Simulation summary

Ca5Si2N6 (space group C2/m), temperature: 300 by Boltzmann equation in the hybrid HSE06 => average κ_L at 300 K (HSE06, BTE) 1.95 W/(m K), LTC in the most thermally resistive direction at 300 K from the phonon Boltzmann equation at the HSE06 level 1.60 W/(m K), lattice thermal conductivity anisotropy ratio κ_max/κ_min at 300 K (BTE, HSE06) 1.51, average phonon broadening relative to mode frequency at 300 K from the BTE with the HSE06 hybrid functional 3.54 %, fractional contribution of the wave-like channel to κ_ph at T = 300 K (BTE, HSE06 force constants) 33.31 %
neodymium palladium platinum oxide Nd2PdPtO5 (space group P41) by Slack's formula on r2SCAN's elastic constants => phonon thermal conductivity at T = 300 K (Slack model) 2.0 W/(m K)
antifluorite Mg2Ge (space group Fm-3m), temperature: 600, bands: hse06, carriers: electrons, doping: 19 by strained cells' stresses (r2SCAN) => longitudinal modulus used as AMSET input 122 GPa
monoclinic zirconia by DD-r2SCANH with spin-orbit coupling => bandgap difference (lowest direct − fundamental, DD-r2SCANH) 0.05 eV
(SF3)(BF4) (trifluorosulfonium tetrafluoroborate) (space group P3m1) by rev-vdW-DF2 => net spin moment 0.00 Bohr magnetons per atom
Li2InGa2Ge2P (space group P3m1) by vdW-DF3-opt2 => net spin moment 0.00 Bohr magnetons per atom
Cs3Al3Ti4SiO16 (space group P-42m), (111) face by r2SCAN (remark: may be polar) => E_surf 0.97 J/m^2
Y2MoO6 (space group C2/c), temperature: 300 by Boltzmann equation in r2SCAN => mean phonon thermal conductivity at 300 K calculated with the r2SCAN functional 3.03 W/(m K), κ_lat along the lowest-conductivity axis (T = 300 K, BTE, r²SCAN) 2.60 W/(m K), κ_L,max/κ_L,min at 300 K (r2SCAN, BTE) 1.42, mean fractional phonon linewidth ⟨Γ/ω⟩ at T = 300 K from r²SCAN 2.4 %, proportion of κ_L due to wave-like phonon tunnelling at 300 K (Boltzmann equation, r2SCAN) 20.00 %